Simulation summary

At the HSE06 trap levels in multiphonon rate equations with Poisson's equation level, threefold F in HfO2, 3 nm on 1.6 nm of SiO2 with a dipole of +0.2 V shows a log10 of the threshold drift in mV of -0.448.